Calculated properties

At the r2SCAN+rVV10 level, the reaction O-H* + HfCp(OMe)3 → O-Hf(OMe)3* + CpH (HfCp(OMe)3 = (cyclopentadienyl)trimethoxohafnium) at a full inhibitor layer of (dimethylamino)trimethylsilane (bound by SiMe3(NMe2) + H* → SiC3H9* + C2H7N; 2.5 per nm²) on amorphous HfO2 with 6.7 OH per nm² (1.19 nm² cell) (remark: one patch of a glass that a learned potential made) shows a Bader charge of the reacting O atom at the transition state of -1.33 e, a Bader charge of the reacting H atom at the transition state of 0.33 e, a Bader charge of the reacting Hf atom at the transition state of 2.58 e and a Bader charge of the reacting C atom at the transition state of -0.26 e.
At the r2SCAN+rVV10 level, the reaction O-H* + Hf(NMe2)4 → O-Hf(NMe2)3* + HNMe2 (Hf(NMe2)4 = tetrakis(dimethylamido)hafnium) at a full inhibitor layer of (dimethylamino)trimethylsilane (bound by SiMe3(NMe2) + H* → SiC3H9* + C2H7N; 2.8 per nm²) on hydroxylated wurtzite ZnO(0001), with 5.6 bridging OH per nm² (1.44 nm² cell) (remark: the polar slab has an unscreened field) shows a Bader charge of the reacting O atom at the transition state of -1.30 e, a Bader charge of the reacting H atom at the transition state of 0.51 e, a Bader charge of the reacting Hf atom at the transition state of 2.48 e and a Bader charge of the reacting N atom at the transition state of -1.24 e.
According to r2SCAN+rVV10, the reaction RuO4 → RuO3* + O* at a full inhibitor layer of butanoic acid (bound by nPrCOOH → C4H7O2* + ½ H2; 6.3 per nm²), less one molecule per cell, on bare Ru(0001) (1.57 nm² cell) (remark: the inhibitors move aside, over an unknown barrier) has a Bader charge of the reacting O atom at the transition state of -0.89 e.
According to r2SCAN+rVV10, the reaction Ru(dmbd)(CO)3 → Ru(dmbd)(CO)2* + CO (Ru(dmbd)(CO)3 = tricarbonyl(2,3-dimethylbutadiene)ruthenium) on OH-terminated amorphous InGaZnO$_{4}$ (6.9 OH nm⁻²) (1.16 nm² surface unit cell) (remark: one patch of a glass that a learned potential made; the slab has a lower form) has a Bader charge of the reacting O atom at the transition state of -1.23 e, a Bader charge of the reacting Ru atom at the transition state of 0.89 e and a Bader charge of the reacting C atom at the transition state of 1.05 e.
According to r2SCAN+rVV10, the reaction C4H12NSi* + H2 → C4H13NSi + H* at a full inhibitor layer of bis(dimethylamino)dimethylsilane (bound by SiMe2(NMe2)2 + H* → SiC4H12N* + C2H7N; 1.9 per nm²) on non-crystalline RuO$_{2}$ skin on Ru(0001) carrying 3.8 OH groups per nm² (native oxide of ruthenium, modelled) (1.57 nm² surface unit cell) (remark: one patch of a glass that a learned potential made; the reference surface relaxed to a lower form) has a Bader charge of the reacting O atom at the transition state of -1.29 e, a Bader charge of the reacting Ru atom at the transition state of 1.70 e, a Bader charge of the reacting Si atom at the transition state of 3.00 e and a Bader charge of the reacting N atom at the transition state of -1.32 e.
According to r2SCAN+rVV10, the reaction O-H* + MoCl5 → O-MoCl4* + HCl at a full inhibitor layer of ethanol (bound by EtOH + OH* → C2H5O* + H2O; 4.5 per nm²), less one molecule per cell, on hydroxylated ($\bar{1}$11) surface of monoclinic ZrO$_{2}$, with 4.5 bridging OH groups per nm² (1.33 nm² surface unit cell) has a Bader charge of the reacting O atom at the transition state of -1.10 e, a Bader charge of the reacting H atom at the transition state of 0.64 e, a Bader charge of the reacting Mo atom at the transition state of 2.20 e and a Bader charge of the reacting Cl atom at the transition state of -0.70 e.
At the r2SCAN+rVV10 level, the reaction [C4H10O3P]* + Ru(tmm)(CO)3 → [C4H10O3P]Ru(tmm)(CO)2* + CO (Ru(tmm)(CO)3 = tricarbonyl(trimethylenemethane)ruthenium) at a full inhibitor layer of butylphosphonic acid (bound by BuPO3H2 + OH* → PC4H10O3* + H2O; 3.4 per nm²) on amorphous MoO3 with 4.1 OH per nm² (a model of molybdenum's native oxide) (1.46 nm² cell) (remark: an unconfirmed saddle; one patch of a glass that a learned potential made) shows a Bader charge of the reacting O atom at the transition state of -1.51 e, a Bader charge of the reacting Ru atom at the transition state of 0.90 e and a Bader charge of the reacting C atom at the transition state of 1.15 e.
According to r2SCAN+rVV10, the reaction O-H* + MoO2Cl2 → O-MoO2Cl* + HCl at a full inhibitor layer of butylsilane (bound by SiH3(nBu) + H* → SiC4H11* + H2; 2.7 per nm²) on amorphous Al2O3 with 7.2 OH per nm² (1.11 nm² cell) (remark: one patch of a glass that a learned potential made; the slab has a lower form) has a Bader charge of the reacting O atom at the transition state of -1.49 e, a Bader charge of the reacting H atom at the transition state of 0.49 e, a Bader charge of the reacting Mo atom at the transition state of 2.60 e and a Bader charge of the reacting Cl atom at the transition state of -0.58 e.
According to r2SCAN+rVV10, the reaction [C8H18O3P]* + Mo(CO)6 → [C8H18O3P]Mo(CO)5* + CO at a full inhibitor layer of octylphosphonic acid (bound by OctPO3H2 + NH2* → PC8H18O3* + NH3; 4.3 per nm²), less one molecule per cell, on a-Si$_{3}$N$_{4}$ surface bearing 4.3 NH$_{2}$ groups and 4.3 NH groups per nm² (1.16 nm² surface unit cell) (remark: one patch of a glass that a learned potential made; the reference layer relaxed to a lower form; the slab has a lower form) has a Bader charge of the reacting O atom at the transition state of -1.49 e, a Bader charge of the reacting Mo atom at the transition state of 1.43 e and a Bader charge of the reacting C atom at the transition state of 1.12 e.
According to r2SCAN+rVV10, the reaction O-H* + Y(MeCp)3 → O-Y(MeCp)2* + MeCpH (Y(MeCp)3 = tris(methylcyclopentadienyl)yttrium) on OH-terminated amorphous SiO$_{2}$ (4.1 OH nm⁻²) (1.45 nm² surface unit cell) (remark: one patch of a glass that a learned potential made; the slab has a lower form) has a Bader charge of the reacting O atom at the transition state of -1.51 e, a Bader charge of the reacting H atom at the transition state of 0.44 e and a Bader charge of the reacting Y atom at the transition state of 2.01 e.
At the r2SCAN+rVV10 level, the reaction O-H* + Mo(cht)(CO)3 → O-Mo(CO)3(cht·H)* (Mo(cht)(CO)3 = tricarbonyl(cycloheptatriene)molybdenum) on a-WO$_{3}$ surface (4.1 OH nm⁻²) representing the native oxide of tungsten (1.46 nm² surface unit cell) (remark: one patch of a glass that a learned potential made) shows a Bader charge of the reacting O atom at the transition state of -1.03 e, a Bader charge of the reacting H atom at the transition state of 0.42 e, a Bader charge of the reacting Mo atom at the transition state of 1.41 e and a Bader charge of the reacting C atom at the transition state of -0.25 e.
According to r2SCAN+rVV10, the reaction Ru(dmbd)(CO)2* + H2 → Ru(dmbd)(CO)2(H2) (which leaves the surface) on wurtzite CoO(0001) with 5.7 bridging OH per nm² (a model of cobalt's native oxide), carrying the product of Ru(dmbd)(CO)3 → Ru(dmbd)(CO)2* + CO (1.40 nm² surface unit cell) has a Bader charge of the reacting O atom at the transition state of -1.22 e and a Bader charge of the reacting Ru atom at the transition state of 0.80 e.
At the r2SCAN+rVV10 level, the reaction [C2H3O2]* + CoCp(CO)2 → [C2H3O2]Co(C5H5)(CO)* + CO (CoCp(CO)2 = dicarbonyl(cyclopentadienyl)cobalt) at a full inhibitor layer of acetic acid (bound by AcOH → C2H3O2* + ½ H2; 6.7 per nm²) on clean (111) surface of copper (1.48 nm² surface unit cell) (remark: its electronic state is in doubt) shows a Bader charge of the reacting O atom at the transition state of -1.23 e, a Bader charge of the reacting Co atom at the transition state of 0.95 e and a Bader charge of the reacting C atom at the transition state of 1.05 e.
At the r2SCAN+rVV10 level, the reaction Co(C5H5)* + H2 → CoH(C5H5)* + H* (with that H on an atom that held the fragment) on Cu2O(100) with 5.6 bridging OH per nm² (a model of copper's native oxide), carrying the product of O-H* + CoCp2 → O-Co(C5H5)* + CpH (1.43 nm² cell) (remark: the precursor's own reaction is doubtful) shows a Bader charge of the reacting O atom at the transition state of -1.16 e and a Bader charge of the reacting Co atom at the transition state of 0.81 e.